Calculated properties

Task: estimate the r2SCAN result for B2 PdCu.
Answer: 300 K resistivity of 8-nm-wide square nanowires calculated with the r²SCAN functional 21.6 μΩ-cm

Q: What does r2SCAN give for ZrCu<sub>3</sub>Si<sub>2</sub> [#129]?
A: The 300 K resistivity of 8-nm-wide square nanowires calculated with the r²SCAN functional is 27.9 μΩ-cm.

Task: estimate the r2SCAN result for LaPd<sub>2</sub>Pt [#123].
Answer: 300 K resistivity of 8-nm-wide square nanowires calculated with the r²SCAN functional 18.2 μΩ-cm

Q: What does r2SCAN give for Sc<sub>3</sub>As<sub>2</sub>S [#71]?
A: The 300 K resistivity of 8-nm-wide square nanowires calculated with the r²SCAN functional is 29.5 μΩ-cm.

Q: What does r2SCAN give for hexagonal LiScB2C2 [P-6m2, #187]?
A: The 300 K resistivity of 8-nm-wide square nanowires calculated with the r²SCAN functional is 24.2 μΩ-cm.

Task: estimate the r2SCAN result for Li<sub>2</sub>BaPd<sub>2</sub> [#123].
Answer: 300 K resistivity of 8-nm-wide square nanowires calculated with the r²SCAN functional 20.6 μΩ-cm

Q: What does r2SCAN give for HfTa<sub>2</sub>C<sub>2</sub> [#166]?
A: The 300 K resistivity of 8-nm-wide square nanowires calculated with the r²SCAN functional is 36.2 μΩ-cm.

Task: estimate the r2SCAN result for Y<sub>3</sub>GaN [#221].
Answer: 300 K resistivity of 8-nm-wide square nanowires calculated with the r²SCAN functional 55.1 μΩ-cm